DFT results

cubic yttrium oxide (Ia$\bar{3}$), Zr$_\text{Y}$, at (0, 0, 0) on Wyckoff site 8a, growth optimized to form this defect; r2SCAN with HSE06 band edges (remark: further charges may be stable); formation energy in the +1 charge state with the Fermi level at the valence band maximum -4.19 eV; formation energy in the -1 charge state with the Fermi level at the valence band maximum 6.19 eV
Fe$_3$Sr$_2$O$_3$Se$_2$ (Pbam), (100)-oriented surface, top layer Fe, then O, from the bulk band edges; HSE06; EA 1.20 eV
yttrium molybdate (Pba2), Co$_\text{Mo}$, 4c lattice site at (0.2, 0.51, 0.09) in reduced coordinates; DD-RSH-CAM; (+/-) thermodynamic transition level above the valence band edge 1.92 eV; (+/-) thermodynamic transition level below the conduction band edge 5.10 eV; (-/2-) thermodynamic transition level above the valence band edge 4.31 eV; (-/2-) thermodynamic transition level below the conduction band edge 2.72 eV; (2-/3-) thermodynamic transition level above the valence band edge 4.49 eV; (2-/3-) thermodynamic transition level below the conduction band edge 2.53 eV
defect chalcopyrite Al$_2$HgSe$_4$ (I$\bar{4}$), Si$_\text{Al}$, growth environment most conducive to this defect, lattice site 2c (0, 0.5, 0.25); r2SCAN with HSE06 band edges; formation energy in the +1 charge state with the Fermi level at the valence band maximum -1.19 eV; formation energy in the 0 charge state with the Fermi level at the valence band maximum 1.20 eV; formation energy in the -1 charge state with the Fermi level at the valence band maximum 4.23 eV
zirconium tin sulfide ZrSnS$_3$ (Pnma), Nb$_\text{Zr}$; r2SCAN+rVV10 with HSE06 band edges; zero-phonon line for hole capture in charge state 0 0.89 eV; Franck-Condon shift d$_{FC}$ for capture of a hole by a center of charge 0 0.27 eV; mean phonon energy ħω for hole capture at q = 0 30 meV; Huang–Rhys factor S (lower bound, hole capture, q = 0) 8.8; classical hole capture barrier (q = 0) 0.37 eV; PL peak position for radiative hole capture by the 0 charge state 0.62 eV
strontium germanate (P$\bar{1}$), Li$_\text{Sr}$, most favourable growth environment for this defect, position 2i, (x, y, z) = (0.42, 0.84, 0.99); r2SCAN with HSE06 band edges (remark: further charges may be stable); formation energy in the 0 charge state with the Fermi level at the valence band maximum 2.05 eV; formation energy in the -1 charge state with the Fermi level at the valence band maximum 3.63 eV
Hg$_2$GeO$_4$ (Fddd), N$_\text{O}$; r2SCAN+rVV10 with HSE06 band edges; number of unpaired electrons per defect of charge +1 2; number of unpaired electrons per defect of charge 0 1; number of unpaired electrons per defect of charge -1 0.00
strontium samarium copper sulfide SrSmCuS$_3$ (Pnma), (100)-oriented surface, top layer S, then Sm and S, from the bulk band edges; HSE06 (remark: 4f levels left out); ionization energy 5.85 eV
CsUO$_5$SeCl (P2$_1$/c), (010)-oriented surface, top layer Cl, then O, O, USe, 2 O and O; r2SCAN; position of filled surface states above the valence band edge 1.01 eV; direction-averaged surface stress (tensile positive) -0.2 N/m
cobalt aluminum silicide CoAlSi (P2$_1$/m), (010)-oriented surface, top layer CoAlSi, then CoAlSi; r2SCAN; surface energy per unit area 1.70 J m⁻²
zirconium indium nitride Zr$_3$InN (Cmcm), (010)-oriented surface, top layer half a plane of In, then 2 Zr; r2SCAN; direction-averaged surface stress (tensile positive) 3.0 N/m
corundum (alumina), (Cl$_\text{O}$–Ge$_\text{Al}$) defect complex; r2SCAN; lowest energy found at a separation of 3.22 Å relative to the nearest-neighbor pair (charge state +2) -0.21 eV; lowest energy found at a separation of 3.43 Å relative to the nearest-neighbor pair (charge state +2) -0.19 eV; lowest energy found at a separation of 3.56 Å relative to the nearest-neighbor pair (charge state +2) -0.18 eV; lowest energy found at a separation of 3.86 Å relative to the nearest-neighbor pair (charge state +2) -0.17 eV; lowest energy found at a separation of 4.16 Å relative to the nearest-neighbor pair (charge state +2) -0.22 eV; lowest energy found at a separation of 4.33 Å relative to the nearest-neighbor pair (charge state +2) -0.30 eV
α-quartz SiO2 (P3221), Ge on Si's site next to interstitial O; HSE06; E$_{bind}$ (neutral defects, > 0 is attractive) 0.06 eV
K2NiF4-type FeSr$_2$O$_4$; r2SCAN; magnetization M 0.55 μB/atom
SrVN2 (P21/c), (110) surface, ending in half a plane of V2N4 over SrV; r2SCAN; perpendicular relaxation of the outermost vanadium atoms away from the slab's central plane -0.25 Å
Hg$_4$Te$_3$S (P$\bar{4}$m2), (100)-oriented surface, top layer HgTe (out of Hg$_2$TeS), then Hg$_2$Te$_2$ and, on the other side, top layer HgS (out of Hg$_2$TeS), then Hg$_2$Te$_2$; r2SCAN+rVV10; mean surface excess energy per unit area 0.35 J m⁻²; average of the principal surface stresses (mean of both faces, tension positive) -0.1 N/m
ZnBaPF (P4/nmm), (100)-oriented surface, top layer ZnBaPF, then ZnBaPF; r2SCAN; perpendicular relaxation of the outermost barium atoms away from the slab's central plane -0.05 Å; perpendicular relaxation of the outermost zinc atoms away from the slab's central plane -0.38 Å; perpendicular relaxation of the outermost phosphorus atoms away from the slab's central plane -0.03 Å; perpendicular relaxation of the outermost fluorine atoms away from the slab's central plane 0.21 Å
lanthanum nickel manganite (P2$_1$/c), (10$\bar{1}$)-oriented surface, top layer O, then O and O, from the bulk band edges; HSE06; EA 3.71 eV
lanthanum palladium silicide La$_4$Pd$_3$Si (Pmm2), (100)-oriented surface, top layer La$_2$Pd$_2$, then La$_2$PdSi; r2SCAN; work function Φ 3.14 eV
scandium(III) sulfide (C2/m), (010)-oriented surface, top layer ScS$_2$, then Sc$_2$S$_2$, from the bulk band edges; HSE06; EA 4.03 eV
CaSc2O4 (Cmcm), Sc vacancy; r2SCAN with HSE06 band edges (remark: further charges may be stable); luminescence band width at 300 K for capture of an electron by the defect with charge -2 0.66 eV
RhAu$_2$Zn$_3$ intermetallic (P4/mmm), (100)-oriented surface, top layer half a plane of Zn, then RhAu$_2$; r2SCAN; work function Φ 4.41 eV
monoclinic cobalt metagermanate, (110)-oriented surface, top layer O, then Co; r2SCAN+U; direction-averaged surface stress (tensile positive) 1.3 N/m
strontium bismuth scandium oxide Sr$_2$BiScO$_6$ (P2$_1$/c), Va$_\text{O}$, 4e Wyckoff site, (x, y, z) = (0.25, 0.71, 0.04); HSE06 (remark: further charges may be stable); (2+/0) thermodynamic transition level above the valence band edge 1.96 eV; (2+/0) thermodynamic transition level below the conduction band edge 1.75 eV
InSbSe$_3$ (Pnma), (001)-oriented surface, top layer Se, then Sb; r2SCAN+rVV10; perpendicular relaxation of the outermost selenium atoms away from the slab's central plane 0.01 Å
magnesium tin antimonide MgSnSb$_2$ (I$\bar{4}$2d), Sb$_\text{Sn}$; r2SCAN+rVV10 with HSE06 band edges; number of unpaired electrons per defect of charge +1 0.00; number of unpaired electrons per defect of charge 0 1
Ni2Hf0.25Ta0.75Al (Fm-3m), random alloy; r2SCAN; volume per atom 13.3 Å^3/atom
LaV$_{0.25}$Rh$_{0.75}$O$_3$ (Pnma), randomly substituted solid solution; r2SCAN+U; formation energy from the elements -2.68 eV/atom
MgSc2S4 (Fd-3m), Mg vacancy; HSE06; (4+/3+) thermodynamic transition level above the valence band edge 0.06 eV; (4+/3+) thermodynamic transition level below the conduction band edge 2.57 eV; (3+/2+) thermodynamic transition level above the valence band edge 0.08 eV; (3+/2+) thermodynamic transition level below the conduction band edge 2.55 eV; (2+/2-) thermodynamic transition level above the valence band edge 0.83 eV; (2+/2-) thermodynamic transition level below the conduction band edge 1.80 eV
LaMgAg intermetallic (P$\bar{6}$2m), (0001)-oriented surface, top layer La$_3$Ag, then Mg$_3$Ag$_2$ and, on the other side, top layer Mg$_3$Ag$_2$, then La$_3$Ag; r2SCAN; mean surface excess energy per unit area 0.93 J m⁻²; average of the principal surface stresses (mean of both faces, tension positive) 0.8 N/m
LaRu2GeP (I4mm), (101) surface, ending in La over Ru; r2SCAN; work function Φ 2.45 eV
hexagonal La2O3 (P-3m1), Ge on La's site next to N on O's site; PBE0 (remark: some electrons of Ge_La–N_O(-4) may be the host's own); E$_{bind}$ (Ge$_\text{La}^{3-}$ + N$_\text{O}^{-}$ -> (Ge$_\text{La}$-N$_\text{O}$)$^{4-}$, > 0 is attractive) 0.34 eV